Calculated properties

YCu4Al8 intermetallic (space group I4/mmm, no. 139) (+1% biaxial strain in the (100) plane) was studied in SevenNet-l3i5 (machine-learned potential), where its E(ε) − E(0) equals 1.520 meV atom⁻¹ and its average in-plane stress (tensile positive) equals 1.563 GPa.

Within LAK, YHfCu2Si4 (yttrium hafnium copper silicide) (space group P4mm, no. 99) is found to have a DOS within ~0.2 eV of E_F of 0.390 states/eV per atom.